Calculated properties

When a (100) slab of Sr4SbTe2Cl (I4/mmm, No. 139) (film 6.5 angstroms in thickness) is calculated with PBEsol, the γ_surf is 0.33 J/m^2.

We ran r²SCAN+rVV10 on MoNiAu2 (P4mm) and found that its atomic volume is 14.9 Å3/atom.

When Si substituting for Ga in Ga2Al3N5 (Imm2) (1 in 10) is calculated with SevenNet-l3i5 (machine-learned potential), the energy of substitution is -1.18 eV.

When a (11-20) slab of LaGa2Ge2 (P-3m1, No. 164) (film 4.4 angstroms in thickness) is calculated with LDA (remark: doubtful), the vacuum work function is 3.95 eV.

Experimentally, NiTiO3 (R-3) has an ordered moment of 2.3 μB (for Ni, neutron diffraction). We ran HSE12s on ilmenite nickel titanium trioxide (remark: not the ground state) and found that its calculated widest gap in the density of states around EF is 4.880 eV, its calculated gap between the highest occupied and lowest unoccupied levels is 4.880 eV and its largest local spin magnetic moment μ_spin is 1.798 Bohr magnetons.

We ran HSE06 on the (100) surface of ZrTiCu (I4mm) (9.2 Å film) and found that its N(E) within ~0.2 eV of EF is 0.719 states/eV per atom.

We ran optB88-vdW on the (0001) surface of MgGa2 (P63/mmc) (3.4 Å film) and found that its N(E) within ~0.2 eV of EF is 1.364 states/eV per atom.

When a (11-20) slab of LaYCu2Si2 (P-3m1, No. 164) (film 6.2 angstroms in thickness) is calculated with r2SCAN (remark: doubtful: the cells may differ in a second way, such as a distortion that only some of them made, so their differences needn't come from the stated change), the γ_surf is 1.60 J/m^2.